Simulation summary

V₃NiP₂ [Pmc2₁, No. 26]
functional: r2SCAN
electric field gradient Vzz at Ni: 2.13 ×10²¹ V/m²
nickel electric field gradient (EFG) asymmetry parameter: 0.15
absolute value of the nuclear quadrupole coupling constant of nickel: 8.35 MHz
highest zero-field quadrupole resonance frequency of the Ni nuclei: 4.19 MHz

C15H17FN2O5 [P21]
functional: r2SCAN+rVV10
electric field gradient Vzz at F: 27.2 ×10²¹ V/m²
fluorine electric field gradient (EFG) asymmetry parameter: 0.16

TlMnRhSe₃ [Cmcm, No. 63]
functional: r2SCAN
electric field gradient Vzz at Tl: -6.78 ×10²¹ V/m²
thallium electric field gradient (EFG) asymmetry parameter: 0.75
electric field gradient Vzz at Mn: -1.88 ×10²¹ V/m²
manganese electric field gradient (EFG) asymmetry parameter: 0.63
absolute value of the nuclear quadrupole coupling constant of manganese: 15.0 MHz
highest zero-field quadrupole resonance frequency of the Mn nuclei: 4.22 MHz

RbNa2AgBr4 [Cmcm]
functional: r2SCAN+rVV10
electric field gradient Vzz at Rb: -0.55 ×10²¹ V/m²
rubidium electric field gradient (EFG) asymmetry parameter: 0.54
absolute value of the nuclear quadrupole coupling constant of rubidium: 1.76 MHz
highest zero-field quadrupole resonance frequency of the Rb nuclei: 0.924 MHz
electric field gradient Vzz at Na: 0.37 ×10²¹ V/m²
sodium electric field gradient (EFG) asymmetry parameter: 0.33

C₁₆H₈O₈Th [C2/c, No. 15]
functional: r2SCAN+rVV10
electric field gradient Vzz at Th: 21.4 ×10²¹ V/m²
thorium electric field gradient (EFG) asymmetry parameter: 0.10
absolute value of the nuclear quadrupole coupling constant of thorium: 1606 MHz
highest zero-field quadrupole resonance frequency of the Th nuclei: 481 MHz

Sb₃TeS₆ [P2₁/m, No. 11]
functional: r2SCAN+rVV10
electric field gradient Vzz at Te: -62.9 ×10²¹ V/m²
tellurium electric field gradient (EFG) asymmetry parameter: 0.14

K₂AgBr₄ [P4/mmm, No. 123]
functional: r2SCAN+rVV10
electric field gradient Vzz at Br: 31.3 ×10²¹ V/m²
bromine electric field gradient (EFG) asymmetry parameter: 0.10
absolute value of the nuclear quadrupole coupling constant of bromine: 234 MHz
highest zero-field quadrupole resonance frequency of the Br nuclei: 117 MHz

Mg₅Rh₆P [Immm, No. 71]
functional: r2SCAN
electric field gradient Vzz at P: 1.86 ×10²¹ V/m²
phosphorus electric field gradient (EFG) asymmetry parameter: 0.74

DyHoNBr₃ [C2/m, No. 12]
functional: r2SCAN+rVV10
electric field gradient Vzz at N: 1.93 ×10²¹ V/m²
nitrogen electric field gradient (EFG) asymmetry parameter: 0.25
absolute value of the nuclear quadrupole coupling constant of nitrogen: 0.954 MHz
highest zero-field quadrupole resonance frequency of the N nuclei: 0.776 MHz

AgPdF₅ [Immm, No. 71]
functional: r2SCAN
electric field gradient Vzz at Ag: 8.85 ×10²¹ V/m²
silver electric field gradient (EFG) asymmetry parameter: 0.31

NiPd6Zn5 [Cmmm]
functional: r2SCAN
electric field gradient Vzz at Ni: -5.87 ×10²¹ V/m²
nickel electric field gradient (EFG) asymmetry parameter: 0.36
absolute value of the nuclear quadrupole coupling constant of nickel: 23.0 MHz
highest zero-field quadrupole resonance frequency of the Ni nuclei: 11.7 MHz

HfTi4In [Cmmm]
functional: r2SCAN
electric field gradient Vzz at Hf: -12.3 ×10²¹ V/m²
hafnium electric field gradient (EFG) asymmetry parameter: 0.17
absolute value of the nuclear quadrupole coupling constant of hafnium: 1000 MHz
highest zero-field quadrupole resonance frequency of the Hf nuclei: 214 MHz
electric field gradient Vzz at In: 6.83 ×10²¹ V/m²
indium electric field gradient (EFG) asymmetry parameter: 0.02

TiTa₂Te₄Se₂ [P3m1, No. 156]
functional: r2SCAN+rVV10
electric field gradient Vzz at Ti: -4.84 ×10²¹ V/m²
titanium electric field gradient (EFG) asymmetry parameter: 0.00
absolute value of the nuclear quadrupole coupling constant of titanium: 28.9 MHz
highest zero-field quadrupole resonance frequency of the Ti nuclei: 6.19 MHz

PbCrPuO6 [P-31c]
functional: r2SCAN+U
electric field gradient Vzz at O: -4.80 ×10²¹ V/m²
oxygen electric field gradient (EFG) asymmetry parameter: 0.61
absolute value of the nuclear quadrupole coupling constant of oxygen: 2.97 MHz
highest zero-field quadrupole resonance frequency of the O nuclei: 0.838 MHz

CaPd3 [Pm-3m]
functional: r2SCAN
electric field gradient Vzz at Ca: 0.00 ×10²¹ V/m²
electric field gradient Vzz at Pd: -8.65 ×10²¹ V/m²
palladium electric field gradient (EFG) asymmetry parameter: 0.00
absolute value of the nuclear quadrupole coupling constant of palladium: 138 MHz
highest zero-field quadrupole resonance frequency of the Pd nuclei: 41.4 MHz

CsCd₅Cl₁₁ [C2/m, No. 12]
functional: r2SCAN+rVV10
electric field gradient Vzz at Cs: 6.67 ×10²¹ V/m²
cesium electric field gradient (EFG) asymmetry parameter: 0.56
absolute value of the nuclear quadrupole coupling constant of cesium: 0.553 MHz
highest zero-field quadrupole resonance frequency of the Cs nuclei: 0.115 MHz

MnPd₄Cu₂Te [R3̄m, No. 166]
functional: r2SCAN
electric field gradient Vzz at Mn: -0.74 ×10²¹ V/m²
manganese electric field gradient (EFG) asymmetry parameter: 0.00
absolute value of the nuclear quadrupole coupling constant of manganese: 5.92 MHz
highest zero-field quadrupole resonance frequency of the Mn nuclei: 1.78 MHz
electric field gradient Vzz at Cu: 1.10 ×10²¹ V/m²
copper electric field gradient (EFG) asymmetry parameter: 0.00

Al₂TiCl₈ [C2/c, No. 15]
functional: r2SCAN+U+rVV10
electric field gradient Vzz at Al: -1.71 ×10²¹ V/m²
aluminum electric field gradient (EFG) asymmetry parameter: 0.43
absolute value of the nuclear quadrupole coupling constant of aluminum: 6.08 MHz
highest zero-field quadrupole resonance frequency of the Al nuclei: 1.76 MHz
electric field gradient Vzz at Ti: 4.77 ×10²¹ V/m²
titanium electric field gradient (EFG) asymmetry parameter: 0.43

Fr₂AgAmI₆ [Fm3̄m, No. 225]
functional: r2SCAN+rVV10
electric field gradient Vzz at Fr: 0.00 ×10²¹ V/m²
electric field gradient Vzz at Ag: 0.00 ×10²¹ V/m²
electric field gradient Vzz at Am: 0.00 ×10²¹ V/m²
electric field gradient Vzz at I: 22.8 ×10²¹ V/m²
iodine electric field gradient (EFG) asymmetry parameter: 0.00
absolute value of the nuclear quadrupole coupling constant of iodine: 379 MHz

ordered Ta₂W₀.₅Mo₂.₅ [P4/mmm, No. 123]
functional: r2SCAN
electric field gradient Vzz at W: -4.49 ×10²¹ V/m²
tungsten electric field gradient (EFG) asymmetry parameter: 0.00

ordered Hf₀.₅Zr₁.₅Se₃ [C2/m, No. 12]
functional: r2SCAN
electric field gradient Vzz at Hf: 8.50 ×10²¹ V/m²
hafnium electric field gradient (EFG) asymmetry parameter: 0.24
absolute value of the nuclear quadrupole coupling constant of hafnium: 693 MHz
highest zero-field quadrupole resonance frequency of the Hf nuclei: 148 MHz

Sr₂Sb₂O₂Se₃ [C2/m, No. 12]
functional: r2SCAN
electric field gradient Vzz at Sr: 3.67 ×10²¹ V/m²
strontium electric field gradient (EFG) asymmetry parameter: 0.94
absolute value of the nuclear quadrupole coupling constant of strontium: 27.1 MHz
highest zero-field quadrupole resonance frequency of the Sr nuclei: 4.17 MHz
electric field gradient Vzz at Sb: -22.3 ×10²¹ V/m²
antimony electric field gradient (EFG) asymmetry parameter: 0.07

C11H11NO4 [P-1]
functional: r2SCAN+rVV10
electric field gradient Vzz at N: 2.77 ×10²¹ V/m²
nitrogen electric field gradient (EFG) asymmetry parameter: 0.19
absolute value of the nuclear quadrupole coupling constant of nitrogen: 1.37 MHz
highest zero-field quadrupole resonance frequency of the N nuclei: 1.09 MHz

C₂₂H₂₄Cd₂N₁₀O₁₂S₂ [P1̄, No. 2]
functional: r2SCAN+rVV10
electric field gradient Vzz at Cd: -4.62 ×10²¹ V/m²
cadmium electric field gradient (EFG) asymmetry parameter: 0.04
electric field gradient Vzz at S: -21.9 ×10²¹ V/m²
sulfur electric field gradient (EFG) asymmetry parameter: 0.77
absolute value of the nuclear quadrupole coupling constant of sulfur: 36.8 MHz
highest zero-field quadrupole resonance frequency of the S nuclei: 20.1 MHz